* IrGe(100) slab in #62, 13.9 Å slab: HSE06 work function Φ 4.9 eV